DFT-r2SCAN run on amorphous InGaZnO4, O atom (bonded to 2 In, 1 Ga and 1 Zn; 3.87 Å from the defect) at interstitial H (charge -1; as a hydroxyl; nearest metals Ga at 2.4 Å, In at 2.6 Å, Ga at 2.7 Å, Zn at 2.8 Å and In at 3.3 Å) (remark: not checked against measurements; a learned potential made the glass; it may ionize in a larger cell; metals trap two of the electrons, and in HSE06 such forms are almost never as stable as charge +1; without the cell's charged background, about 0.2 eV higher per unit of positive charge; with the core hole its sign may differ) finished: initial-state O 1s core-level binding energy shift relative to the O average in the defect-free film = 0.29 eV, initial-state O 1s core-level shift (CLS) from the same atom's binding energy in the pristine structure = -0.16 eV